DFT results

Ga2Se2Te (I41md), -4.5% biaxial strain in the (110) plane, other dimensions held | PET-MAD-S 1.6 (machine-learned potential) | energy relative to the unstrained structure: 24.60 meV atom⁻¹ | average in-plane stress (tensile positive): -3.409 GPa
Be₄SeO₇ (#216) | PET-OMat-S+D3(BJ) (machine-learned potential) | polycrystalline P-wave velocity: 9.888 km/s | transverse wave speed cT in a polycrystalline solid: 5.862 km/s | Debye temperature derived from elastic moduli: 944.8 K
RbGaBr6 (P1) | r2SCAN | lowest q = 0 optical phonon frequency ν_opt (minus sign if imaginary): 17.37 1/cm
ordered MgSiP₁.₅Sb₀.₅ (#5) | DD-r2SCANH | calculated lowest direct bandgap: 1.793 eV